[r2SCAN+U+rVV10] orthorhombic Ni1 O7 W2 (Pnma): volume = 11 Å³/atom